Computed values

ZrPt6Cu in P4/mmm, at 4 GPa by optPBE-vdW => optical reflectivity at a wavelength of 589 nm 61.62 %, refractive index n (λ = 589 nm) 4.642, extinction coefficient at 589 nm 4.067, refractive index n (λ = 193 nm) 1.369, extinction coefficient at 193 nm 1.883
C12Hf in Fm-3m, at the lattice parameters of HfB12 by r2SCAN meta-GGA => optical reflectivity at a wavelength of 589 nm 66.50 %, refractive index n (λ = 589 nm) 2.889, extinction coefficient at 589 nm 4.402, refractive index n (λ = 193 nm) 1.594, extinction coefficient at 193 nm 2.044
C2H3HgClN in P21/m by r²SCAN+D3(BJ) => optical reflectivity at a wavelength of 589 nm 8.017 %, refractive index n (λ = 589 nm) 1.782, extinction coefficient at 589 nm 0.100, refractive index n (λ = 193 nm) 1.846, extinction coefficient at 193 nm 1.030
AlCu10In in P-62m by SCAN+rVV10 => optical reflectivity at a wavelength of 589 nm 79.70 %, extinction coefficient at 589 nm 4.051, refractive index n (λ = 193 nm) 1.196, extinction coefficient at 193 nm 1.706
CrRh2Pb in I4/mmm by DFT (PBEsol) => optical reflectivity at a wavelength of 589 nm 65.14 %, refractive index n (λ = 589 nm) 3.768, extinction coefficient at 589 nm 4.528, refractive index n (λ = 193 nm) 1.596, extinction coefficient at 193 nm 1.929
In4IrSc5 in P4/mmm, +1% equibiaxial strain in (001) by SCAN+rVV10 => optical reflectivity at a wavelength of 589 nm 51.98 %, refractive index n (λ = 589 nm) 3.325, extinction coefficient at 589 nm 2.998, refractive index n (λ = 193 nm) 0.814, extinction coefficient at 193 nm 2.294
Cs2F6Tc in P-3m1 by r2SCAN meta-GGA => optical reflectivity at a wavelength of 589 nm 6.377 %, refractive index n (λ = 589 nm) 1.676, extinction coefficient at 589 nm 0.000, refractive index n (λ = 193 nm) 1.620, extinction coefficient at 193 nm 0.025
In12Mn in Im-3 by DFT (PBEsol) => optical reflectivity at a wavelength of 589 nm 83.80 %, refractive index n (λ = 589 nm) 1.798, extinction coefficient at 589 nm 6.046, refractive index n (λ = 193 nm) 0.203, extinction coefficient at 193 nm 1.864
S2Se5TeTi4 in P3m1, at the lattice parameters of Zr4S2Se5Te by r2SCAN meta-GGA => optical reflectivity at a wavelength of 589 nm 38.10 %, refractive index n (λ = 589 nm) 3.208, extinction coefficient at 589 nm 1.739, refractive index n (λ = 193 nm) 1.201, extinction coefficient at 193 nm 1.110
C5Mo2Si2V in P3m1 by DFT (PBEsol) => optical reflectivity at a wavelength of 589 nm 35.86 %, refractive index n (λ = 589 nm) 2.579, extinction coefficient at 589 nm 1.809, refractive index n (λ = 193 nm) 1.828, extinction coefficient at 193 nm 1.763
HfSe3 in P2_1/m, -3% equibiaxial strain in (001) by rev-vdW-DF2 => optical reflectivity at a wavelength of 589 nm 34.93 %, refractive index n (λ = 589 nm) 2.613, extinction coefficient at 589 nm 1.735, refractive index n (λ = 193 nm) 1.781, extinction coefficient at 193 nm 2.198
CaLaPt2Ni6B2 in P6/mmm by DFT (PBEsol) => optical reflectivity at a wavelength of 589 nm 57.04 %, refractive index n (λ = 589 nm) 3.350, extinction coefficient at 589 nm 3.502, refractive index n (λ = 193 nm) 1.373, extinction coefficient at 193 nm 1.777
D022 Al3Nb in I4/mmm by DFT-LDA => optical reflectivity at a wavelength of 589 nm 52.87 %, refractive index n (λ = 589 nm) 4.674, extinction coefficient at 589 nm 2.734, refractive index n (λ = 193 nm) 1.216, extinction coefficient at 193 nm 3.278
Pt2Si3 in P6_3/mmc, +1% [11-20] uniaxial strain, lateral dimensions fixed by OFR2 => optical reflectivity at a wavelength of 589 nm 48.23 %, refractive index n (λ = 589 nm) 2.947, extinction coefficient at 589 nm 2.681, refractive index n (λ = 193 nm) 2.076, extinction coefficient at 193 nm 2.043
Bi2TeO6 in Cmce, at 9 GPa by r²SCAN+rVV10 => optical reflectivity at a wavelength of 589 nm 17.05 %, refractive index n (λ = 589 nm) 2.407, extinction coefficient at 589 nm 0.000, refractive index n (λ = 193 nm) 2.535, extinction coefficient at 193 nm 1.455
BaCu2EuF2Se2 in P4mm by MS-PBEl => optical reflectivity at a wavelength of 589 nm 21.92 %, refractive index n (λ = 589 nm) 2.739, extinction coefficient at 589 nm 0.229, refractive index n (λ = 193 nm) 2.850, extinction coefficient at 193 nm 1.490
AsW in Pnma by r2SCAN meta-GGA => optical reflectivity at a wavelength of 589 nm 51.68 %, refractive index n (λ = 589 nm) 3.546, refractive index n (λ = 193 nm) 2.422, extinction coefficient at 193 nm 2.705
As4Ni2Pd2TiZr2 in Pm, +3% equibiaxial strain in (001) by mTASK => optical reflectivity at a wavelength of 589 nm 50.23 %, refractive index n (λ = 589 nm) 3.516, extinction coefficient at 589 nm 2.804, refractive index n (λ = 193 nm) 1.873, extinction coefficient at 193 nm 1.920
BiFNiPb in P4/nmm, uniaxial strain ε = +0.75% along [001] by r2SCAN meta-GGA => optical reflectivity at a wavelength of 589 nm 47.96 %, refractive index n (λ = 589 nm) 3.099, extinction coefficient at 589 nm 2.650, refractive index n (λ = 193 nm) 1.000, extinction coefficient at 193 nm 1.774
rhombohedral graphite (C) in R-3m by r2SCAN meta-GGA => optical reflectivity at a wavelength of 589 nm 27.26 %, refractive index n (λ = 589 nm) 2.519, extinction coefficient at 589 nm 1.212, refractive index n (λ = 193 nm) 0.833, extinction coefficient at 193 nm 0.636 [experiment: C (phase not stated): refractive index = 2.38 (at 4000 nm)]
Cu3Ga5Ru in I-4m2, pressurized to 10 GPa by DFT (PBEsol) => optical reflectivity at a wavelength of 589 nm 63.05 %, refractive index n (λ = 589 nm) 3.387, extinction coefficient at 589 nm 4.174, refractive index n (λ = 193 nm) 1.043, extinction coefficient at 193 nm 2.250
AlBaCuLuO5 in P4mm by r2SCAN meta-GGA => optical reflectivity at a wavelength of 589 nm 6.412 %, refractive index n (λ = 589 nm) 1.658, extinction coefficient at 589 nm 0.146, refractive index n (λ = 193 nm) 2.332, extinction coefficient at 193 nm 0.444
C6SiSn in Amm2, uniaxial strain ε = +2% along [010] by rSCAN (remark: doubtful: the k-mesh, or the interpolation on it, may be too coarse) => optical reflectivity at a wavelength of 589 nm 12.57 %, refractive index n (λ = 589 nm) 1.460, extinction coefficient at 589 nm 0.793
Al6CuIr2Ni in Amm2, pressurized to 5 GPa by DFT (PBEsol) => optical reflectivity at a wavelength of 589 nm 44.38 %, refractive index n (λ = 589 nm) 3.124, extinction coefficient at 589 nm 2.337, refractive index n (λ = 193 nm) 1.903, extinction coefficient at 193 nm 2.425
Cl3Mo in Pm-3m, pressurized to 0.5 GPa by MS-PBEl => optical reflectivity at a wavelength of 589 nm 5.856 %, refractive index n (λ = 589 nm) 0.647, extinction coefficient at 589 nm 0.192, refractive index n (λ = 193 nm) 1.408, extinction coefficient at 193 nm 1.333
Al12Hf3Nb in Im-3m by OFR2 => optical reflectivity at a wavelength of 589 nm 49.54 %, refractive index n (λ = 589 nm) 2.749, extinction coefficient at 589 nm 2.782, refractive index n (λ = 193 nm) 1.062, extinction coefficient at 193 nm 2.769
Co4AuGa5 in P4/mmm by DFT (PBEsol) => optical reflectivity at a wavelength of 589 nm 50.51 %, refractive index n (λ = 589 nm) 2.892, extinction coefficient at 589 nm 2.868, refractive index n (λ = 193 nm) 2.157, extinction coefficient at 193 nm 2.679
Ga6N3P2As in Pmm2 by DFT (PBEsol) => optical reflectivity at a wavelength of 589 nm 30.23 %, refractive index n (λ = 589 nm) 3.399, extinction coefficient at 589 nm 0.371, refractive index n (λ = 193 nm) 2.006, extinction coefficient at 193 nm 2.583
FeSi2Ti2 in C2/m, -2% equibiaxial strain in (001) by DFT (PBEsol) => optical reflectivity at a wavelength of 589 nm 50.89 %, refractive index n (λ = 589 nm) 3.044, extinction coefficient at 589 nm 2.905, refractive index n (λ = 193 nm) 2.038, extinction coefficient at 193 nm 2.044
Mg2SSe3Zn2 in P-42_1m by HSE06+BSE => optical reflectivity at a wavelength of 589 nm 19.18 %, refractive index n (λ = 589 nm) 2.558
AlAu6 in R-3, pressurized to 20 GPa by DFT (PBEsol) => optical reflectivity at a wavelength of 589 nm 79.85 %, refractive index n (λ = 589 nm) 0.839, extinction coefficient at 589 nm 3.643, extinction coefficient at 193 nm 1.532
rhombohedral perovskite CuLaO3, -3% [0001] uniaxial strain, lateral dimensions fixed by DFT (PBEsol) => optical reflectivity at a wavelength of 589 nm 41.79 %, refractive index n (λ = 589 nm) 1.460, extinction coefficient at 589 nm 1.995, refractive index n (λ = 193 nm) 2.014, extinction coefficient at 193 nm 0.871